Cs₂GeCl₅Br in I4mm | r²SCAN (remark: doubtful) | harmonic average of the effective mass of holes over crystal directions 1.544 mₑ
NaSr₂O₂I in R3̄m | PBEsol | harmonic average of the effective mass of holes over crystal directions 0.562 mₑ | Hill shear modulus 10.56 GPa | Hill Young's modulus E_H 29.39 GPa | C11 79.89 GPa | C12 33.04 GPa
Au2MoO4 in Fd-3m | r²SCAN | harmonic average of the effective mass of holes over crystal directions 2.477 mₑ
PbBaPCl in R3m | TM | harmonic average of the effective mass of holes over crystal directions 1.135 mₑ
V₂LiNaSe₃S in C2/m, +3% (001) biaxial strain | HSE06 (remark: doubtful) | harmonic average of the effective mass of holes over crystal directions 1.219 mₑ
Pb3Be3S2Se4 in Cm, +1.5% uniaxial strain along [010] | GLLB-SC | harmonic average of the effective mass of holes over crystal directions 0.685 mₑ
SnLi₈SiO₈ in Amm2 | HSE06 (remark: doubtful) | harmonic average of the effective mass of holes over crystal directions 2.163 mₑ
Ti₂SiGeO₈ in I4̄m2, in the Zr₂SiGeO₈ lattice | PBEsol+U | harmonic average of the effective mass of holes over crystal directions 2.466 mₑ
MnRb₃Cl₅ in I4/mcm | HISS (remark: doubtful) | harmonic average of the effective mass of holes over crystal directions 2.082 mₑ
MgCd₂Se₂Te in P3m1 | LDA | harmonic average of the effective mass of holes over crystal directions 0.237 mₑ
Sn₃Pb₃S₄Se₂ in P3m1 | LDA (remark: doubtful: the gap is so narrow that the bands may be inverted) | harmonic average of the effective mass of holes over crystal directions 0.168 mₑ
Mg₆Cd₂S₅Te₃ in P3m1, -0.5% (0001) biaxial strain | TASK | harmonic average of the effective mass of holes over crystal directions 0.416 mₑ